Compound; Symmetry; Functional; r2SCAN SHC [ħ/e S/cm]; SHC for spin along the spin-current direction (r2SCAN) [ħ/e S/cm]
CdSb2; P-3m1; r²SCAN, intrinsic part, bands filled at 300 K; 448; 186
ZrHf3O; C2/m; r²SCAN, intrinsic part, bands filled at 300 K; -116; 142
TaTiN; P4/nmm; r²SCAN, intrinsic part, bands filled at 300 K; -846; 220
Zr3Ge2; P4/mbm; r²SCAN, intrinsic part, bands filled at 300 K; -210; 29